Calculated properties

Compound	Theory	Valence band offset of SrZrO3 with respect to KTa0.5Nb0.5O3 [eV]	Theoretical band gap Eg of SrZrO3 [eV]	Theoretical band gap Eg of KTa0.5Nb0.5O3 [eV]
strontium zirconate/KTa0.5Nb0.5O3 heterojunction (substrate: KTa0.5Nb0.5O3(001))	a dielectric-dependent hybrid + spin-orbit coupling	-0.333	5.900	3.288